crystal  symmetry  system  method  remark  result
bare α-Al2O3(0001)  -  Cl atom (bonded to Zr) of intact adsorbed ZrCl4, coverage 0.73 per nm²  HSE06 ΔSCF on r²SCAN+rVV10 geometries  its lab check passed, but had no case like this  Cl 2p3/2 BE (vs. E_vac of the adsorbate-free surface, one-point calibration to experiment) 203.30 eV
the gas-phase reaction SiMe3(NC4H8) + HF → SiMe2F(NC4H8) + CH4  -  NC4H8: pyrrolidino  transition-state theory on CCSD(T)//PBE0-D3(BJ)  not checked against measurements; the barrier from the reactants' complex may be much higher  base-10 logarithm of the per-molecule reaction rate in s⁻¹ at 200 °C and p(co-reactant) = 100 Pa -13.5; base-10 logarithm of the per-molecule reaction rate in s⁻¹ at 300 °C and p(co-reactant) = 100 Pa -10.8; base-10 logarithm of the per-molecule reaction rate in s⁻¹ at 400 °C and p(co-reactant) = 100 Pa -8.9
SiO2  P3121  α-quartz structure, in biaxial tension in (0001), equal strains in the plane, free along its normal  r²SCAN  on a k-mesh that may miss the band edges  calculated bandgap under a biaxial strain of 0% 6.62 eV; calculated bandgap under a biaxial strain of 0.8% 6.56 eV; calculated bandgap under a biaxial strain of 2% 6.48 eV; calculated bandgap under a biaxial strain of 4% 6.34 eV; calculated bandgap under a biaxial strain of 5% 6.26 eV; calculated bandgap under a biaxial strain of 5.5% 6.22 eV
CH3 adsorbed on Al-terminated RuAl(100) precovered with 5.6 CH3 per nm²  -  1.07 nm² cell  rev-vdW-DF2  this method missed its lab check on clean surfaces; the layer rearranges into a higher form than its reference, and a lower one may exist  chemisorption or physisorption energy (negative if bound) -1.96 eV; E_ads − E_ads(clean surface), positive if weaker 0.39 eV